Computed values

PdAlO2 [R-3m]
functional: r2SCAN meta-GGA
Fermi-level density of states: 0.11 per eV per atom

Ba₂MgMo₄O₂₂Se₄ [#1]
functional: r²SCAN+U
saturation magnetization: 0.046 T